crystal, symmetry, case, functional, remark, result
nitrogen substituting for oxygen in amorphous indium gallium zinc oxide (In:Ga:Zn = 1:4:1), -, "O site originally coordinated by three Ga at 1.81, 1.93 and 1.94 Å, Fermi level at the CBM, relative to ½N₂ and ½O₂", HSE06, "a learned potential made the glass; not checked against measurements, and a related check on crystals missed; one site in one model", defect formation energy E^f[X^q] for q = +1 5.74 eV
polar orthorhombic (Pca21) ZrO2 with La on 6.25% of the cation sites and Ta on 6.25% of the cation sites, -, "(001) film at +2% biaxial strain, one quasi-random Zr28La2Ta2O64 cell, single domain, axis 1 the long one and 3 along the polarization as counted from fluorite", PBEsol, not checked against measurements, stiffness tensor element c11 197 GPa; stiffness tensor element c22 327 GPa; stiffness tensor element c33 315 GPa; stiffness tensor element c23 104 GPa; stiffness tensor element c13 60 GPa; stiffness tensor element c12 59 GPa
orthorhombic HfO₂, No. 29, "Hᵢ-Si_Hf, charge -1, C1 symmetry, local vibrational mode: the 4th highest of 6, a bend or wag of H across its bond to Si", r²SCAN, "its lab check passed, but had no case like this", change in harmonic wavenumber when the defect's silicon-28 atom is replaced by silicon-30 -5.1 cm-1; harmonic isotopic shift on replacing ¹⁶O with ¹⁸O at a site 1.64 Å from the defect's Si -18.7 cm-1
the product complex of the gas-phase abstraction MoCl4 + SiH3 → MoCl3 + SiH3Cl, -, quartet, ωB97M-V//ωB97X-D3(BJ), not checked against measurements, "H(298 K) − ΣH(free reactants, 298 K) -159.7 kJ/mol"
reaction Ti(NH2)CpCl* → TiCpCl* + NH2* on N/Ti-terminated TiN(100), -, -, optB88-vdW//rev-vdW-DF2, this method puts whole depositions too far uphill, reaction energy with each species adsorbed separately 1.13 eV
ligand exchange [Cu(H₂O)₄]⁺ + NH₂OH → [Cu(NH₂OH)(H₂O)₃]⁺ + H₂O in water, -, "ligand, in any protonation state: hydroxylamine", PBE0-D3(BJ)/SMD//B3LYP-D4 with 12 explicit outer waters, the same calculation in ωB97M-V/SMD missed its lab check; the method's mean absolute error on like measurements is 2.2 log units, lg K for complex formation at 25 °C 6.3
fluorine-passivated Si(100)-2×1 surface with one fluorine atom on each dimer atom, -, "etch step (*Si)2(*SiF)Si• + XeF2(g) → (*Si)2(*SiF)SiF + XeF(g) (the dangling bond taking F from XeF2), supercell cross-section 1.18 nm²", r2SCAN+rVV10, not checked against measurements, adsorption energy E_ads before reaction (negative = exothermic) -0.59 eV; energy of reaction for infinitely separated reactants and products -3.17 eV; ΔE_rxn from isolated reactants to adsorbed products (before desorption) -3.30 eV; desorption energy of the gas-phase product 0.13 eV
β-Ga₂O₃, No. 12, "Va_Ga-Ti_Ga, most stable configuration on the diffusion path", PBEsol, not checked against measurements, "defect relaxation volume in charge state -2 at E_F = E_VBM 2.9 Å³; ΔV_rel (q = -2, E_F = E_C) -11.7 Å³"
"MoOCl₄/c-TaN(100), clean surface, distorted", -, molecularly adsorbed at 0.65 per nm², r2SCAN+rVV10, "partly dissociated, with a bond stretched by over 18%; the thin slab distorts; the surface is metastable, as it has a lower form; at best metastable, as a reacted form is lower in r2SCAN+rVV10", "E_def(surface) 2.50 eV; E_def(adsorbate) 4.91 eV; adsorbate-slab interaction energy, excluding deformation energies -14.96 eV; non-local dispersion part of the adsorption energy -0.75 eV; zero-point energy change upon adsorption (ΔZPE) 0.04 eV; harmonic wavenumber of the highest-frequency adsorbate mode 748 cm-1"
amorphous SiO₂ surface model (OH coverage = 4.1 nm⁻²), -, "band of the bend of OH bonded to Si (mixed with the Si-O stretch of OH bonded to Si; motion of the slab's own bonds; the lower in wavenumber of 2 such; one mode per cell) at the reacting site before the step O-SiHCl2* + H2O → O-SiHCl(OH)* + HCl (earlier: SiHCl3 binds at O-H and loses Cl as HCl), supercell cross-section 1.5 nm²", PBEsol, "not checked against measurements; one small patch, and a learned potential made the glass; rough, from few k-points", per-cell infrared absorption intensity summed over x and y in the surface plane 39 km/mol
neutral Nb atom interacting with a neutral Ta atom in vacuum, -, "lowest state identified, spin-unrestricted SCF", scalar-relativistic r2SCAN, "spin-contaminated, so the true ground state's may differ", difference between the numbers of majority- and minority-spin electrons at 2 Å 0.00
interstitially incorporated Ca in amorphous Al₂O₃, -, "q = +2, E_F = E_g/2 above the VBM, average of the lowest-energy sites of all cells", HSE06 on r2SCAN geometries, not checked against measurements; a learned potential made the glass; the glass settled further in some cells, formation energy with μ_Ca set to the energy of an isolated Ca atom -5.43 eV
reaction intermediate for the protolytic cleavage Rh(CH₂CHCH₂)(CO)₂ + HI → RhI(CO)₂ + CH₃CHCH₂ (gas phase), -, "on the singlet surface, with no reacting bonds present except the existing Rh–C and the new Rh–I", PBE0-D3(BJ)//ωB97X-D3(BJ), not checked against measurements, "H(298 K) − ΣH(free reactants, 298 K) -31.5 kJ/mol"
Ru(0001) fully covered with fcc-site H, -, "adsorbed atomic O, adsorption density 0.99 nm⁻²", r2SCAN on r2SCAN+rVV10 geometries, "at best metastable, as a reacted form is lower; a bond of the surface opens", Φ (with adsorbate) 5.15 eV
bixbyite In₂O₃, No. 206, "N_O-F_O, charge +1, spin 1/2, about C1 symmetry, nucleus: N with 4 In at 2.11 to 2.54 Å, part of the defect and with the most spin", r2SCAN on HSE06 geometries, -, ¹⁴N NQCC 5.13 MHz; atomic spin population (Voronoi partitioning) 0.837 electrons
"bare NiSi(010), in the setting Pnma, whose b is the shortest axis", -, "N atom (bonded to 3 H, and to Si of the surface) of intact adsorbed NH3, coverage 0.89 per nm²", r2SCAN ΔSCF on r2SCAN+rVV10 geometries, "its lab check passed, but had no case like this; the thin slab distorts; the surface is metastable, as it has a lower form", "binding energy of the N 1s photoemission line (zero at the Fermi level, calibrated using one measured line) 401.23 eV"
gaseous MoBr5, -, name: molybdenum pentabromide, ωB97M-V//ωB97X-D3(BJ), not checked against measurements, vertical electron affinity 3.74 eV; adiabatic electron affinity 4.44 eV; VDE (anion) 4.51 eV
the reactant complex of the gas-phase protolysis MoO2Cl2 + H2O2 → MoO2(OOH)Cl + HCl, -, singlet, ωB97X-D3(BJ), -, "entropy minus the summed entropies of the isolated reactants, all at 1 bar and 298 K -152.4 J/(mol K); Hirshfeld charge of the first reactant fragment -0.08 e"
Cl⁻ + YCl₂(NH₃)⁺ ion-pair channel of gas-phase YCl₃(NH₃) under electron impact, -, -, CCSD(T)//ωB97X-D3(BJ), not checked against measurements, thermodynamic threshold (T = 0 K) 7.79 eV
amorphous Si₃N₄ surface with 4.3 NH₂ nm⁻² and 4.3 NH nm⁻², -, "reaction aniline → NHPh* + H* (by N-H scission, opening one of the surface's Si-N bonds), simulation cell cross-section 1.16 nm²", HSE06-D3(BJ)//r2SCAN+rVV10, r2SCAN+rVV10 missed its lab check on barriers; its edge-sharing tetrahedra may be unusually reactive; one patch of a glass that a learned potential made; the slab has a lower form, energy of the transition state with respect to the separated reactants 0.61 eV
ligand-exchange pathway from MoCl₅ + Al(CH₃)₃ to Mo(CH₃)Cl₄ + Al(CH₃)₂Cl in the gas phase, -, -, collision theory for hard spheres 5 Å across, "not checked against measurements; no saddle was found, and the real rate may be far lower", upper bound on log10(k_∞/cm³ molecule⁻¹ s⁻¹) at 100 °C -9.5; upper bound on log10(k_∞/cm³ molecule⁻¹ s⁻¹) at 200 °C -9.5; upper bound on log10(k_∞/cm³ molecule⁻¹ s⁻¹) at 300 °C -9.4; upper bound on log10(k_∞/cm³ molecule⁻¹ s⁻¹) at 400 °C -9.4
rearranged OH-terminated amorphous Al₂O₃ with 3.6 OH/nm² replaced by Cl, -, 1.11 nm^2 surface supercell, rev-vdW-DF2//r2SCAN+rVV10, "a rebuilt layer, which a real surface needn't reach; one patch of a glass that a learned potential made", ΔE_vac vs. the unmodified surface (referenced to the potential deep in the slab) 2.25 eV
the gas-phase dissociative electron attachment e⁻ + Zr(CH2tBu)Cl3 → Zr(CH2tBu)Cl2 + Cl⁻, -, -, r2SCAN-D4//ωB97X-D3(BJ), not checked against measurements, thermodynamic threshold (T = 0 K) 1.56 eV
clean W(110), -, "reaction Mo(NtBu)2(NMe2)2 → Mo(NtBu)2(NMe2)* + NMe2* (Mo(NtBu)2(NMe2)2 = bis(tert-butylimido)bis(dimethylamido)molybdenum) at a full inhibitor layer of trimethoxy(propyl)silane (bound by Si(nPr)(OMe)3 → SiC5H13O2* + CH2O* + ½ H2; 2.0 per nm²), A = 1.48 nm², P = 10 Pa", transition-state theory on optB88-vdW//r2SCAN+rVV10, "not checked against measurements; the inhibitors move aside, over an unknown barrier; with estimated vibrations", Arrhenius E_a of the reaction from the adsorbed state at 250 °C 3.37 eV; log10(k/s⁻¹) from the adsorbed state at 250 °C -23.2; log10 of the reactive sticking coefficient at 250 °C -32.7